DFT results

| Formula | Symmetry | Method | Remark | Result |
|---|---|---|---|---|
| rhombohedral AgZnIn2 | #166 | HSE | doubtful: the k-mesh, or the interpolation on it, may be too coarse | electronic density of states near the Fermi level (within about 0.2 eV) 0.258 states/eV per atom; average Fermi velocity 10.49 10⁵ m/s |
| triclinic Au2ZnSiSeTe3 | #1 | GGA-PBEsol | - | formation energy -0.05 eV atom⁻¹ |
| tetragonal FeCo2In | #123 | LDA (VWN) | - | electronic density of states near the Fermi level (within about 0.2 eV) 0.573 states/eV per atom; average Fermi velocity 3.200 10⁵ m/s; spin polarization ratio near the Fermi energy -19.22 %; maximum spin magnetic moment on a single atom 2.807 Bohr magnetons |
| monoclinic SrZn2YTe4 | #10 | r2SCAN+SOC | - | formation energy -0.95 eV atom⁻¹ |